orthorhombic Al<sub>2</sub>Ga<sub>2</sub>NiGd [Cmcm, orthorhombic] by PBE+U → maximum spin magnetic moment on a single atom 6.920 μ_B
cubic Co<sub>3</sub>Te<sub>4</sub> [Fd-3m, cubic] by DFT (r2SCAN) → maximum spin magnetic moment on a single atom 1.397 μ_B